DFT results

N2 O1 Zr6 (space group Pnnm); LDA; DOS near EF (about ±0.4 eV) 0.728 states/eV per atom
C5 Nb2 Ti2 W1 (space group R3m); TM; DOS near EF (about ±0.4 eV) 0.323 states/eV per atom